Simulation summary

formula & space group & case & theory & remark & result & experimental value \\
\hline
bcc In & - & cadmium on a lattice site (Cd_In), on 1 of 32 sublattice sites & PBE & doubtful & electronic density of states near the Fermi level (within about 0.4 eV) 0.528 states/eV per atom & - \\
ThCr2Si2-type BaFe2As2 & - & - & PBE & doubtful & electronic density of states near the Fermi level (within about 0.4 eV) 0.810 states/eV per atom & - \\
GaAl5AsP5 & Pmm2 & - & PBEsol & - & hole eff. mass (directional harmonic avg.) 0.320 mₑ & - \\
ordered MgGe0.5Sn0.25Si0.25N2 & P1 & - & optB88-vdW & - & formation enthalpy -0.94 eV atom⁻¹ & - \\
ordered Hf0.5Zr0.5S2 & C2/m & isolated sheet, 2 layers thick & PBE+D3(BJ) & doubtful & electron effective mass 0.47 mₑ & - \\
ordered Ga0.5Al0.5N & Cm & neutral vacant nitrogen site (Va_N) (site 5 of 6), 36-atom simulation cell & PBE+D3(BJ) & - & net spin magnetisation per cell 0.963 μ_B; largest local magnetic moment (spin contribution) 0.218 μ_B & - \\
Si6CGe5 & P3m1 & aluminum substitutional on silicon (Al_Si) (site 6 of 6), on 1 of 18 sublattice sites & PBEsol & - & cell length a 3.786 Å; unit-cell edge length c 18.79 Å; ⟨d⟩ from the doped site to its 4 NNs 2.414 Å; relative variation of the volume per atom 0.423 % & - \\
ordered Cs0.5Rb0.5CdF3 & Fm-3m & - & revPBE+D3 & - & VRH shear modulus G 26.60 GPa; isotropic Young's modulus in the Voigt–Reuss–Hill (VRH) scheme 68.69 GPa; maximum zone-centre vibrational frequency of the computational cell 438.3 cm^-1; Poisson's ratio (Hill) 0.291; polycrystalline longitudinal sound velocity 4.316 km s⁻¹; vt (polycrystal) 2.343 km s⁻¹ & - \\
ordered CdS0.25Se0.75 (010) & Cm & 6.4 Å thick & revPBE+D3(BJ) & - & electron affinity χ 3.79 eV & - \\
cubic perovskite BaTiO3 & - & - & PBEsol & - & orientationally averaged electronic relative permittivity εr,∞ 6.798; long-wavelength refractive index n∞ averaged over polarisation directions 2.607; optical birefringence (extraordinary minus ordinary) 0.000 & refractive index 2.4 (cubic, single crystal, approximate, above Curie point, interferometry); BaTiO3 (P4mm): electronic permittivity 5.76 (approximate, square of visible refractive index 2.4), size of the birefringence 0.097 (single crystal, at 450 nm) \\
Ru4Al3Ge & Im-3m & - & PBE & - & formation enthalpy -0.57 eV atom⁻¹ & - \\
Mg2ZnO3 & Immm & (010) surface, 6.4 Å film & PBEsol+D3(BJ) & - & ionization energy 4.93 eV & - \\